First-principles data

r2SCAN run on indium at the Σ13 (431)[-111] symmetric tilt boundary of body-centered cubic Mo, one segregated atom for every 1.01 nm² of boundary (remark: not checked against measurements) finished: E(solute at its most stable site on either fracture surface) − E(solute on a substitutional site in bulk Mo) = -2.46 eV